Simulation summary

## MgHg4Te5 in I-4
r2SCAN+rVV10 results
shear modulus: 13 GPa
Young's modulus E: 36 GPa

## Zr4N5 in I4/m
r²SCAN results
shear modulus: 129 GPa
Young's modulus E: 322 GPa

## Sr2Pd3As3 (strontium palladium arsenide) in No. 71
r²SCAN results
shear modulus: 37 GPa
Young's modulus E: 97 GPa

## Ca3Ti2O7 (calcium titanium oxide) in No. 36
r²SCAN results
shear modulus: 79 GPa
Young's modulus E: 202 GPa

## LaTiTaO6 (lanthanum titanium tantalum oxide) in No. 33
r²SCAN results
shear modulus: 87 GPa
Young's modulus E: 225 GPa

## CuMgInTe3 (copper magnesium indium telluride) in No. 8
r2SCAN+rVV10 results
shear modulus: 18 GPa
Young's modulus E: 47 GPa

## KCu2Se2 in I4/mmm
r²SCAN results
shear modulus: 16 GPa
Young's modulus E: 42 GPa

## BeSnAsP in No. 24
r²SCAN results
shear modulus: 51 GPa
Young's modulus E: 123 GPa

## Bi4As2S3 in No. 164
r2SCAN+rVV10 results
shear modulus: 28 GPa
Young's modulus E: 70 GPa

## Ruddlesden-Popper Ba2SnO4 in I4/mmm
r2SCAN+rVV10 results
shear modulus: 57 GPa
Young's modulus E: 147 GPa

## Li-Pt compound LiPt7 in No. 225
r²SCAN results
shear modulus: 83 GPa
Young's modulus E: 224 GPa

## As4Se3 in No. 62
r²SCAN results
shear modulus: 3 GPa
Young's modulus E: 9 GPa

## CdP4 (cadmium phosphide) in No. 14
r²SCAN results
shear modulus: 32 GPa
Young's modulus E: 83 GPa

## RbZnAuS2 (rubidium zinc gold sulfide) in No. 66
r²SCAN results
shear modulus: 11 GPa
Young's modulus E: 28 GPa

## ScGa3N4 in Cm
r²SCAN results
shear modulus: 80 GPa
Young's modulus E: 208 GPa

## Ba3Sn2P4 (barium tin phosphide) in No. 14
r2SCAN+rVV10 results
shear modulus: 25 GPa
Young's modulus E: 64 GPa

## Ag2MgSiSe4 in No. 121
r²SCAN results
shear modulus: 15 GPa
Young's modulus E: 41 GPa

## Nb4SiC2 in No. 63
r²SCAN results
shear modulus: 120 GPa
Young's modulus E: 308 GPa

## CsTlMnCl4 in P21/m
r2SCAN+U+rVV10 results
shear modulus: 5 GPa
Young's modulus E: 13 GPa

## Ga3SiCN3 in Pm
r²SCAN results
shear modulus: 133 GPa
Young's modulus E: 328 GPa

## Zr3CBi in Cmcm
GGA-PBEsol results
shear modulus: 65 GPa
Young's modulus E: 166 GPa

## alpha-BaSn(PO4)2
r2SCAN+rVV10 results
shear modulus: 43 GPa
Young's modulus E: 107 GPa

## Zr2NiAs (zirconium nickel arsenide) in No. 11
r2SCAN+rVV10 results
shear modulus: 84 GPa
Young's modulus E: 213 GPa

## Y2ScTe4 in C2/m
r²SCAN results
shear modulus: 24 GPa
Young's modulus E: 61 GPa